{"formula": "monoclinic Fe4Sc2O9", "sg": "P2_1/c, monoclinic", "xc": "PBE+U", "lattice constant a [Å]": 6.488, "b-axis length [Å]": 8.452, "cell length c [Å]": 6.563, "lattice parameter β (conventional cell) [deg]": 90.10}
{"formula": "rhombohedral ordered Cd0.75Hg0.25Te", "sg": "R3m, rhombohedral", "xc": "DFT-r2SCAN", "harmonic mean of the directional hole effective masses [m_e]": 0.127}
{"formula": "tetragonal Hg3S2Te", "sg": "I-4m2, tetragonal", "case": "on the lattice of Cd3S2Te", "xc": "WC", "Debye characteristic temperature from elastic data [K]": 130.0}
{"formula": "monoclinic Ni2PdPtSi4", "sg": "Pm, monoclinic", "xc": "vdW-DF2", "mean atomic volume [Å^3/atom]": 15.1}
{"formula": "BaSrTi2O6", "sg": "Fm-3m", "case": "+3% uniaxial strain along [111]", "xc": "rigid-ion Morse (force field)", "strain energy [meV/atom]": 10.31, "stress along the uniaxial loading direction (positive for tension) [GPa]": 8.766}
{"formula": "HgCd3S4", "sg": "P3m1", "case": "on the lattice of HgZn3S4", "xc": "HSE06@PBE", "computed VBM–CBM gap [eV]": 1.80}
{"formula": "MnAl2B6", "sg": "R-3m", "xc": "MACE-MPA-0 (machine-learned potential)", "GH [GPa]": 92.67, "Young's modulus (Voigt–Reuss–Hill average) [GPa]": 247.3, "single-crystal elastic constant C11 [GPa]": 471.6, "single-crystal elastic constant C12 [GPa]": 208.7, "single-crystal elastic constant C13 [GPa]": 141.2, "single-crystal elastic constant C33 [GPa]": 356.0}
{"formula": "tetragonal hafnium germanate", "sg": "I4_1/a, tetragonal", "case": "+2.25% uniaxial strain along [110]", "xc": "SevenNet-0 (machine-learned potential)", "lowest optical phonon frequency at Γ (imaginary shown as negative) [cm^-1]": 122.0}